Calculated properties

Fe8Al2Si (001) surface (C2/m), slab thickness = 5.3 Å
functional: N12
net spin moment: 1.5 μ_B/atom

Co8Al (101) surface (I4/mmm), slab thickness = 9.4 Å
functional: BLYP
net spin moment: 1.4 μ_B/atom